Computed values

At the LDA+SOC level, a gallium dopant on a zinc site (GaZn) in Nb4ZnC2P (space group P-6m2) (1 in 4) shows a density of states within about 0.4 eV of the Fermi level of 0.359 states/eV per atom.

At the DFT-PBEsol level, BaCaMgAu2 (space group I-4m2) shows a density of states within about 0.4 eV of the Fermi level of 0.626 states/eV per atom.

According to DFT-PBEsol, IrNiCu5 (space group Cm) has a density of states within about 0.4 eV of the Fermi level of 0.700 states/eV per atom.

According to DFT (r2SCAN), a chlorine dopant on an oxygen site (ClO) (site 2 of 6) in NbTi3O8 (space group Pmm2) (1 in 16) has a density of states within about 0.4 eV of the Fermi level of 0.394 states/eV per atom.

According to HSE06+D3(BJ), Zr2WMoS8 (space group Pm) has a density of states within about 0.4 eV of the Fermi level of 0.345 states/eV per atom.

According to SG4, La4Ru4SnGeSi2 (space group I4mm) has a density of states within about 0.4 eV of the Fermi level of 0.717 states/eV per atom.

At the DFT-PBEsol level, Zr6NbAu (space group C2/m) shows a density of states within about 0.4 eV of the Fermi level of 1.286 states/eV per atom.

At the HSE12s level, Ti substituting for Sc in LaScAl2 (space group Fm-3m) (1 in 8) (remark: doubtful: a missing or small moment may come from starting with too little spin, or none) shows a density of states within about 0.4 eV of the Fermi level of 0.448 states/eV per atom.